Simulation summary

[r2SCAN meta-GGA] ScMnCo [Imma]: max. atomic moment = 3.16 μB, μ_0M_s = 0.94 T, absolute DOS spin polarization at EF = 26 %, energetic preference for ferromagnetism over the lowest-lying alternative ordering = 62 meV per magnetic atom
[DD-r2SCANH with spin-orbit coupling] tetragonal ordered Mg0.5Hg0.5SnP2 [I-4, no. 82]: Eg^dir − Eg (DD-r2SCANH) = 0.00 eV
[r2SCAN meta-GGA] triclinic Ni3IrAs4Se4 [P1, no. 1] (remark: the magnetic order is undecided): max. atomic moment = 0.64 μB, μ_0M_s = 0.00 T, absolute DOS spin polarization at EF = 0.00 %, energetic preference for ferromagnetism over the lowest-lying alternative ordering = -4 meV per magnetic atom
[RPBE] trigonal gallium bismide [P-3m1, no. 164] (remark: on (10−11)): potential of zero charge (RPBE) = -1.03 V, RPBE electric double-layer capacitance = 14.9 μF/cm²